Simulation summary

With r2SCAN on HSE06 geometries, we obtain for a F interstitial defect complexed with O-site N in bixbyite In2O3 (charge -1, spin 1/2, about C1 symmetry, nucleus: In with 5 O at 2.12 to 2.27 Å and 1 F at 2.22 Å, 2.57 Å from the atom with the most spin) (remark: a lower, rearranged state exists) an indium-115 quadrupole coupling constant eQV_zz/h of -130 MHz and an atomic spin population (Voronoi partitioning) of 0.011 electrons.
Calculations on a vacancy of Zn in InGaZnO4 (P2/m) (Ga and Zn ordered in rows, charge -1, spin 1/2, about Cs symmetry, nucleus: In with 6 O at 2.14 to 2.21 Å, 3.98 Å from the atom with the most spin) with HSE06 (remark: this charge is never the stable one) yield an indium-115 quadrupole coupling constant eQV_zz/h of 154 MHz, a quadrupolar asymmetry parameter ηQ of 0.56, an atomic spin population (Voronoi partitioning) of 0.000 electrons and an atomic s spin population ρs (PAW sphere) of -0.001 electrons.